Computed values

Crystal; Space group; Method; Formation energy per atom [eV/atom]; experimental value
Hf4ZrSe10; C2/m, #12; rev-vdW-DF2; -1.4; -
NiSe; R3m; DFT (PBEsol); -0.3; NiSe (phase not stated): formation enthalpy = -14.1 kcal/mol (298 K)